formula	system	theory	remark	result
gaseous AlMe2(NHMe)	name: dimethyl(methylamido)aluminium	G0W0@ωB97X-D3(BJ)//ωB97X-D3(BJ)	not checked against measurements	binding energy of occupied level 2 (counted from the highest, with levels of like energy grouped) 10.1 eV; binding energy of occupied level 3 (counted from the highest, with levels of like energy grouped) 11.3 eV; binding energy of occupied level 4 (counted from the highest, with levels of like energy grouped) 13.0 eV; binding energy of occupied level 5 (counted from the highest, with levels of like energy grouped) 13.7 eV; binding energy of occupied level 6 (counted from the highest, with levels of like energy grouped) 14.5 eV; binding energy of occupied level 7 (counted from the highest, with levels of like energy grouped) 14.6 eV
gaseous TeMe(NCO)	name: (isocyanato)(methyl)tellurium	G0W0@ωB97X-D3(BJ)//ωB97X-D3(BJ)	not checked against measurements	binding energy of occupied level 2 (counted from the highest, with levels of like energy grouped) 10.7 eV; binding energy of occupied level 3 (counted from the highest, with levels of like energy grouped) 11.5 eV; binding energy of occupied level 4 (counted from the highest, with levels of like energy grouped) 12.4 eV; binding energy of occupied level 5 (counted from the highest, with levels of like energy grouped) 14.6 eV; binding energy of occupied level 6 (counted from the highest, with levels of like energy grouped) 15.2 eV; binding energy of occupied level 7 (counted from the highest, with levels of like energy grouped) 15.7 eV
gaseous GaMe2(CH2SiMe3)	name: dimethyl(trimethylsilylmethyl)gallium	G0W0@ωB97X-D3(BJ)//ωB97X-D3(BJ)	not checked against measurements	binding energy of occupied level 2 (counted from the highest, with levels of like energy grouped) 9.7 eV; binding energy of occupied level 3 (counted from the highest, with levels of like energy grouped) 10.7 eV; binding energy of occupied level 4 (counted from the highest, with levels of like energy grouped) 11.2 eV; binding energy of occupied level 5 (counted from the highest, with levels of like energy grouped) 13.5 eV; binding energy of occupied level 6 (counted from the highest, with levels of like energy grouped) 13.8 eV; binding energy of occupied level 7 (counted from the highest, with levels of like energy grouped) 14.2 eV
gaseous TeF6	name: tellurium hexafluoride	G0W0@ωB97X-D3(BJ)//ωB97X-D3(BJ)	not checked against measurements	binding energy of occupied level 2 (counted from the highest, with levels of like energy grouped) 17.1 eV; binding energy of occupied level 3 (counted from the highest, with levels of like energy grouped) 18.2 eV; binding energy of occupied level 4 (counted from the highest, with levels of like energy grouped) 20.2 eV; binding energy of occupied level 5 (counted from the highest, with levels of like energy grouped) 24.4 eV; binding energy of occupied level 6 (counted from the highest, with levels of like energy grouped) 37.9 eV; binding energy of occupied level 7 (counted from the highest, with levels of like energy grouped) 38.7 eV
gaseous AlH2(OSiMe3)	name: dihydrido(trimethylsiloxo)aluminium	G0W0@ωB97X-D3(BJ)//ωB97X-D3(BJ)	not checked against measurements	binding energy of occupied level 2 (counted from the highest, with levels of like energy grouped) 11.3 eV; binding energy of occupied level 3 (counted from the highest, with levels of like energy grouped) 12.6 eV; binding energy of occupied level 4 (counted from the highest, with levels of like energy grouped) 12.7 eV; binding energy of occupied level 5 (counted from the highest, with levels of like energy grouped) 12.9 eV; binding energy of occupied level 6 (counted from the highest, with levels of like energy grouped) 13.6 eV; binding energy of occupied level 7 (counted from the highest, with levels of like energy grouped) 13.9 eV
gaseous InMe2(iPr-amd)	name: (N,N'-diisopropylacetamidinato)dimethylindium	G0W0@ωB97X-D3(BJ)//ωB97X-D3(BJ)	not checked against measurements	binding energy of occupied level 2 (counted from the highest, with levels of like energy grouped) 8.9 eV; binding energy of occupied level 3 (counted from the highest, with levels of like energy grouped) 9.2 eV; binding energy of occupied level 4 (counted from the highest, with levels of like energy grouped) 10.1 eV; binding energy of occupied level 5 (counted from the highest, with levels of like energy grouped) 11.2 eV; binding energy of occupied level 6 (counted from the highest, with levels of like energy grouped) 12.1 eV; binding energy of occupied level 7 (counted from the highest, with levels of like energy grouped) 12.2 eV
gaseous SnMe(OH)3	name: trihydroxo(methyl)tin	G0W0@ωB97X-D3(BJ)//ωB97X-D3(BJ)	not checked against measurements	binding energy of occupied level 2 (counted from the highest, with levels of like energy grouped) 11.5 eV; binding energy of occupied level 3 (counted from the highest, with levels of like energy grouped) 12.5 eV; binding energy of occupied level 4 (counted from the highest, with levels of like energy grouped) 12.8 eV; binding energy of occupied level 5 (counted from the highest, with levels of like energy grouped) 14.0 eV; binding energy of occupied level 6 (counted from the highest, with levels of like energy grouped) 15.0 eV; binding energy of occupied level 7 (counted from the highest, with levels of like energy grouped) 16.5 eV
gaseous AlMe2(StBu)	name: (tert-butanethiolato)dimethylaluminium	G0W0@ωB97X-D3(BJ)//ωB97X-D3(BJ)	not checked against measurements	binding energy of occupied level 2 (counted from the highest, with levels of like energy grouped) 9.7 eV; binding energy of occupied level 3 (counted from the highest, with levels of like energy grouped) 10.2 eV; binding energy of occupied level 4 (counted from the highest, with levels of like energy grouped) 11.2 eV; binding energy of occupied level 5 (counted from the highest, with levels of like energy grouped) 12.2 eV; binding energy of occupied level 6 (counted from the highest, with levels of like energy grouped) 12.9 eV; binding energy of occupied level 7 (counted from the highest, with levels of like energy grouped) 13.2 eV
gaseous GaMe2(iPr-amd)	name: (N,N'-diisopropylacetamidinato)dimethylgallium	G0W0@ωB97X-D3(BJ)//ωB97X-D3(BJ)	not checked against measurements	binding energy of occupied level 2 (counted from the highest, with levels of like energy grouped) 9.1 eV; binding energy of occupied level 3 (counted from the highest, with levels of like energy grouped) 9.6 eV; binding energy of occupied level 4 (counted from the highest, with levels of like energy grouped) 10.5 eV; binding energy of occupied level 5 (counted from the highest, with levels of like energy grouped) 11.4 eV; binding energy of occupied level 6 (counted from the highest, with levels of like energy grouped) 12.2 eV; binding energy of occupied level 7 (counted from the highest, with levels of like energy grouped) 12.4 eV
gaseous InCl2(NiPr2)	name: dichloro(diisopropylamido)indium	G0W0@ωB97X-D3(BJ)//ωB97X-D3(BJ)	not checked against measurements	binding energy of occupied level 2 (counted from the highest, with levels of like energy grouped) 10.9 eV; binding energy of occupied level 3 (counted from the highest, with levels of like energy grouped) 11.2 eV; binding energy of occupied level 4 (counted from the highest, with levels of like energy grouped) 11.4 eV; binding energy of occupied level 5 (counted from the highest, with levels of like energy grouped) 11.7 eV; binding energy of occupied level 6 (counted from the highest, with levels of like energy grouped) 11.9 eV; binding energy of occupied level 7 (counted from the highest, with levels of like energy grouped) 12.0 eV
gaseous AlMe(NMe2)2	name: bis(dimethylamido)(methyl)aluminium	G0W0@ωB97X-D3(BJ)//ωB97X-D3(BJ)	not checked against measurements	binding energy of occupied level 2 (counted from the highest, with levels of like energy grouped) 8.7 eV; binding energy of occupied level 3 (counted from the highest, with levels of like energy grouped) 10.6 eV; binding energy of occupied level 4 (counted from the highest, with levels of like energy grouped) 11.5 eV; binding energy of occupied level 5 (counted from the highest, with levels of like energy grouped) 12.8 eV; binding energy of occupied level 6 (counted from the highest, with levels of like energy grouped) 13.0 eV; binding energy of occupied level 7 (counted from the highest, with levels of like energy grouped) 13.7 eV
gaseous Bi(SH)3	name: tris(sulfanyl)bismuth	G0W0@ωB97X-D3(BJ)//ωB97X-D3(BJ)	not checked against measurements	binding energy of occupied level 2 (counted from the highest, with levels of like energy grouped) 9.5 eV; binding energy of occupied level 3 (counted from the highest, with levels of like energy grouped) 9.9 eV; binding energy of occupied level 4 (counted from the highest, with levels of like energy grouped) 10.5 eV; binding energy of occupied level 5 (counted from the highest, with levels of like energy grouped) 11.2 eV; binding energy of occupied level 6 (counted from the highest, with levels of like energy grouped) 11.5 eV; binding energy of occupied level 7 (counted from the highest, with levels of like energy grouped) 13.5 eV
gaseous PbF4	name: lead tetrafluoride	G0W0@ωB97X-D3(BJ)//ωB97X-D3(BJ)	not checked against measurements	binding energy of occupied level 2 (counted from the highest, with levels of like energy grouped) 15.7 eV; binding energy of occupied level 3 (counted from the highest, with levels of like energy grouped) 16.7 eV; binding energy of occupied level 4 (counted from the highest, with levels of like energy grouped) 20.1 eV; binding energy of occupied level 5 (counted from the highest, with levels of like energy grouped) 36.6 eV
gaseous GaMeBr2	name: dibromo(methyl)gallium	G0W0@ωB97X-D3(BJ)//ωB97X-D3(BJ)	not checked against measurements	binding energy of occupied level 2 (counted from the highest, with levels of like energy grouped) 10.6 eV; binding energy of occupied level 3 (counted from the highest, with levels of like energy grouped) 10.8 eV; binding energy of occupied level 4 (counted from the highest, with levels of like energy grouped) 11.3 eV; binding energy of occupied level 5 (counted from the highest, with levels of like energy grouped) 12.0 eV; binding energy of occupied level 6 (counted from the highest, with levels of like energy grouped) 14.9 eV; binding energy of occupied level 7 (counted from the highest, with levels of like energy grouped) 15.1 eV
gaseous ZnCl2(py)	name: dichloro(pyridine)zinc	G0W0@ωB97X-D3(BJ)//ωB97X-D3(BJ)	not checked against measurements	binding energy of occupied level 2 (counted from the highest, with levels of like energy grouped) 10.6 eV; binding energy of occupied level 3 (counted from the highest, with levels of like energy grouped) 10.8 eV; binding energy of occupied level 4 (counted from the highest, with levels of like energy grouped) 11.0 eV; binding energy of occupied level 5 (counted from the highest, with levels of like energy grouped) 11.6 eV; binding energy of occupied level 6 (counted from the highest, with levels of like energy grouped) 11.6 eV; binding energy of occupied level 7 (counted from the highest, with levels of like energy grouped) 11.8 eV
gaseous AlEt2Cl	name: chlorodiethylaluminium	G0W0@ωB97X-D3(BJ)//ωB97X-D3(BJ)	not checked against measurements	binding energy of occupied level 2 (counted from the highest, with levels of like energy grouped) 11.1 eV; binding energy of occupied level 3 (counted from the highest, with levels of like energy grouped) 11.8 eV; binding energy of occupied level 4 (counted from the highest, with levels of like energy grouped) 12.6 eV; binding energy of occupied level 5 (counted from the highest, with levels of like energy grouped) 12.9 eV; binding energy of occupied level 6 (counted from the highest, with levels of like energy grouped) 13.3 eV; binding energy of occupied level 7 (counted from the highest, with levels of like energy grouped) 13.5 eV
gaseous Al(acac)	name: (acetylacetonato)aluminium	G0W0@ωB97X-D3(BJ)//ωB97X-D3(BJ)	not checked against measurements	binding energy of occupied level 2 (counted from the highest, with levels of like energy grouped) 9.5 eV; binding energy of occupied level 3 (counted from the highest, with levels of like energy grouped) 10.6 eV; binding energy of occupied level 4 (counted from the highest, with levels of like energy grouped) 12.2 eV; binding energy of occupied level 5 (counted from the highest, with levels of like energy grouped) 12.9 eV; binding energy of occupied level 6 (counted from the highest, with levels of like energy grouped) 13.7 eV; binding energy of occupied level 7 (counted from the highest, with levels of like energy grouped) 14.2 eV
gaseous AlH3(PH3)	name: trihydrido(phosphine)aluminium	G0W0@ωB97X-D3(BJ)//ωB97X-D3(BJ)	not checked against measurements	binding energy of occupied level 2 (counted from the highest, with levels of like energy grouped) 11.4 eV; binding energy of occupied level 3 (counted from the highest, with levels of like energy grouped) 14.7 eV; binding energy of occupied level 4 (counted from the highest, with levels of like energy grouped) 15.4 eV; binding energy of occupied level 5 (counted from the highest, with levels of like energy grouped) 22.5 eV
gaseous ZnMe(NiPr2)	name: (diisopropylamido)(methyl)zinc	G0W0@ωB97X-D3(BJ)//ωB97X-D3(BJ)	not checked against measurements	binding energy of occupied level 2 (counted from the highest, with levels of like energy grouped) 9.9 eV; binding energy of occupied level 3 (counted from the highest, with levels of like energy grouped) 11.2 eV; binding energy of occupied level 4 (counted from the highest, with levels of like energy grouped) 11.6 eV; binding energy of occupied level 5 (counted from the highest, with levels of like energy grouped) 11.9 eV; binding energy of occupied level 6 (counted from the highest, with levels of like energy grouped) 12.4 eV; binding energy of occupied level 7 (counted from the highest, with levels of like energy grouped) 12.5 eV
gaseous Mg(vinyl)Cl	name: chloro(vinyl)magnesium	G0W0@ωB97X-D3(BJ)//ωB97X-D3(BJ)	not checked against measurements	binding energy of occupied level 2 (counted from the highest, with levels of like energy grouped) 11.4 eV; binding energy of occupied level 3 (counted from the highest, with levels of like energy grouped) 12.6 eV; binding energy of occupied level 4 (counted from the highest, with levels of like energy grouped) 13.8 eV; binding energy of occupied level 5 (counted from the highest, with levels of like energy grouped) 15.5 eV; binding energy of occupied level 6 (counted from the highest, with levels of like energy grouped) 18.6 eV; binding energy of occupied level 7 (counted from the highest, with levels of like energy grouped) 23.9 eV
gaseous SnCl3(OPh)	name: trichloro(phenoxo)tin	G0W0@ωB97X-D3(BJ)//ωB97X-D3(BJ)	not checked against measurements	binding energy of occupied level 2 (counted from the highest, with levels of like energy grouped) 9.5 eV; binding energy of occupied level 3 (counted from the highest, with levels of like energy grouped) 11.4 eV; binding energy of occupied level 4 (counted from the highest, with levels of like energy grouped) 12.3 eV; binding energy of occupied level 5 (counted from the highest, with levels of like energy grouped) 12.4 eV; binding energy of occupied level 6 (counted from the highest, with levels of like energy grouped) 12.6 eV; binding energy of occupied level 7 (counted from the highest, with levels of like energy grouped) 12.7 eV
gaseous AlMe(OMe)2	name: dimethoxo(methyl)aluminium	G0W0@ωB97X-D3(BJ)//ωB97X-D3(BJ)	not checked against measurements	binding energy of occupied level 2 (counted from the highest, with levels of like energy grouped) 10.7 eV; binding energy of occupied level 3 (counted from the highest, with levels of like energy grouped) 11.0 eV; binding energy of occupied level 4 (counted from the highest, with levels of like energy grouped) 11.9 eV; binding energy of occupied level 5 (counted from the highest, with levels of like energy grouped) 14.1 eV; binding energy of occupied level 6 (counted from the highest, with levels of like energy grouped) 15.0 eV; binding energy of occupied level 7 (counted from the highest, with levels of like energy grouped) 15.2 eV
gaseous Ga(NHMe)3	name: tris(methylamido)gallium	G0W0@ωB97X-D3(BJ)//ωB97X-D3(BJ)	not checked against measurements	binding energy of occupied level 2 (counted from the highest, with levels of like energy grouped) 9.5 eV; binding energy of occupied level 3 (counted from the highest, with levels of like energy grouped) 11.7 eV; binding energy of occupied level 4 (counted from the highest, with levels of like energy grouped) 13.3 eV; binding energy of occupied level 5 (counted from the highest, with levels of like energy grouped) 13.9 eV; binding energy of occupied level 6 (counted from the highest, with levels of like energy grouped) 14.6 eV; binding energy of occupied level 7 (counted from the highest, with levels of like energy grouped) 14.8 eV
gaseous Sn(CH2tBu)Cl3	name: trichloro(neopentyl)tin	G0W0@ωB97X-D3(BJ)//ωB97X-D3(BJ)	not checked against measurements	binding energy of occupied level 2 (counted from the highest, with levels of like energy grouped) 11.7 eV; binding energy of occupied level 3 (counted from the highest, with levels of like energy grouped) 12.1 eV; binding energy of occupied level 4 (counted from the highest, with levels of like energy grouped) 12.3 eV; binding energy of occupied level 5 (counted from the highest, with levels of like energy grouped) 12.7 eV; binding energy of occupied level 6 (counted from the highest, with levels of like energy grouped) 12.8 eV; binding energy of occupied level 7 (counted from the highest, with levels of like energy grouped) 13.4 eV